DFT results

## ZnTaNbO6 (Pbcn)
r2SCAN results
K0: 173 GPa

## TlBaSn2N2 (P-3m1, No. 164)
r²SCAN+rVV10 results
formation energy per atom: -0.16 eV/atom

## zircon scandium vanadate, Mg incorporated on the Sc sublattice
r²SCAN, against HSE06's band edges results
depth of the donor charge transition level from the CBM: 3.26 eV
dopant acceptor ionisation energy from the valence-band edge: 0.90 eV
depth ΔE of the deepest defect level from the closer of Ec and Ev: 0.90 eV

## NiSn2 (Fm-3m, No. 225)
r2SCAN results
K0: 94 GPa

## Gd3ZnO (Pm-3m, No. 221)
r²SCAN+rVV10 results
largest atomic magnetic moment: 7.03 μ_B
spontaneous magnetization: 0.00 T
modulus of the electron spin polarization P(EF): 0.00 %
ferromagnetic stabilization energy relative to the lowest competing magnetic order: -15 meV per magnetic atom

## Ga4Ti7O16 (R-3m, No. 166)
r2SCAN results
remark: the magnetic order is undecided
largest atomic magnetic moment: 0.64 μ_B
spontaneous magnetization: 0.04 T
modulus of the electron spin polarization P(EF): 3 %
ferromagnetic stabilization energy relative to the lowest competing magnetic order: -2.8 meV per magnetic atom

## Rh3In5GaTe (Fmm2)
RPBE results
remark: +0.64 eV and +0.47 eV on other faces
RPBE-calculated oxygen adsorption energy ΔE_O*: 0.72 eV

## monoclinic GaAlO3 (C2/m)
HSE06 with spin-orbit coupling where it matters, over all directions results
electron band mass: 0.36 mₑ

## Ba5Sb2P (C2/c, No. 15)
r²SCAN+rVV10 results
elongation of the equilibrium crystal habit: 1.04
Wulff shape flatness: 1.07
largest {hkl} Wulff area fraction: 25 %
area-averaged γ of the equilibrium crystal shape (ECS): 0.53 J/m²
ΔEf (5 nm particle): -1.021 eV/atom
Wulff shape sphericity Ψ: 0.95

## LiCu2AsS4 (110) surface (I-4, No. 82)
r2SCAN results
remark: may be polar
γ_surf: 0.48 J/m²

## LiP3 (P3_112, No. 151)
r²SCAN+rVV10 results
shear modulus μ: 15 GPa
modulus of elasticity: 38 GPa

## ilmenite magnesium metastannate
HSE06 results
calculated band-gap energy: 4.59 eV
observed: MgSnO3 (phase not stated): optical gap = 3.38 eV (film, direct allowed, spray-deposited from 1:1 Mg:Sn solution, annealed at 500 C, Tauc plot)

## NiGeO4 (Pnma)
r²SCAN+rVV10 results
K0: 205 GPa

## AgAu3Sc2In2O8 (C2/m)
r2SCAN results
ρ: 8.33 g/cm3
cohesive energy: 4.86 eV/atom

## Nd3Ru4Ge13 (Pm-3n)
r2SCAN results
K0: 117 GPa

## TiRhGe (Pnma)
r2SCAN results
calculated band-gap energy: 0.00 eV